Computed values

crystal; case; theory; remark; In 3d5/2 core-level shift with respect to the substrate line [eV]
hydroxyl-terminated bixbyite In₂O₃(111) with 3.4 bridging OH groups per square nanometer; "surface In atom (bonded to 4 O, and to 2 F of the adsorbate; 1.7 Å below the adsorbate-free surface's top heavy atom) beside reacted MoF6 (split into F5MoO (with O from the slab, on In) and F (on In)), areal coverage of 0.56 per square nanometer"; PBEsol ΔSCF on r2SCAN+rVV10 geometries; "its lab check passed, but had no case like this; other products may be lower"; 0.63